Computed values

* indium zinc oxide (amorphous, 1 In per 2 Zn), Zn atom (bonded to 4 O; to 5 O without the defect; 2.43 Å from the defect) at an O vacancy holding two H (charge 0; as two H on metals; the missing O was bonded to 2 In and 2 Zn; nearest metals In at 2.1 Å, Zn at 2.2 Å, Zn at 2.4 Å, In at 2.8 Å and Zn at 3.0 Å): r²SCAN (remark: not checked against measurements; a learned potential made the glass; includes a lasting rearrangement of the glass; with the core hole its sign may differ) initial-state Zn 1s binding-energy shift (relative to its element's mean in the defect-free film) 0.18 eV, initial-state Zn 1s binding-energy shift (relative to the same atom without the defect) 0.60 eV
* amorphous In-Ga-Zn oxide (In:Ga:Zn = 4:1:1), Zn atom (bonded to 4 O; 3.10 Å from the defect) at an O vacancy holding one H (charge -1; as H on metal; the missing O was bonded to 1 In and 2 Ga; nearest metals Ga at 1.6 Å, In at 1.7 Å, Ga at 2.1 Å, In at 3.5 Å and In at 3.6 Å): r²SCAN (remark: not checked against measurements; a learned potential made the glass; it may ionize in a larger cell; metals trap two of the electrons, and in HSE06 such forms are almost never as stable as charge +1; without the cell's charged background, about 0.2 eV higher per unit of positive charge; with the core hole its sign may differ) initial-state Zn 1s binding-energy shift (relative to its element's mean in the defect-free film) 0.33 eV, initial-state Zn 1s binding-energy shift (relative to the same atom without the defect) -0.07 eV
* amorphous Ga-Zn oxide (Ga:Zn = 1:2), Zn atom (bonded to 4 O; 3.05 Å from the defect) at an O vacancy (charge 0; the missing O was bonded to 4 Zn; nearest metals Zn at 1.7 Å, Zn at 1.8 Å, Zn at 2.0 Å, Zn at 3.1 Å and Zn at 3.3 Å): r²SCAN (remark: not checked against measurements; a learned potential made the glass; with the core hole its sign may differ) initial-state Zn 1s binding-energy shift (relative to its element's mean in the defect-free film) -0.23 eV, initial-state Zn 1s binding-energy shift (relative to the same atom without the defect) -0.36 eV
* gallium zinc oxide (amorphous, 5 Ga per 1 Zn), Zn atom (neighbours O at 1.92, 2.00, 2.04 and 2.12 Å; nearest metal Ga at 3.08 Å; 2.84 Å from the defect) at interstitial H (charge +1; as a hydroxyl; nearest metals Ga at 2.3 Å, Zn at 2.4 Å, Zn at 2.8 Å, Ga at 3.0 Å and Ga at 3.3 Å): r²SCAN (remark: not checked against measurements; a learned potential made the glass; without the cell's charged background, about 0.2 eV higher per unit of positive charge; with the core hole its sign may differ) initial-state Zn 1s binding-energy shift (relative to its element's mean in the defect-free film) 0.67 eV, initial-state Zn 1s binding-energy shift (relative to the same atom without the defect) 0.59 eV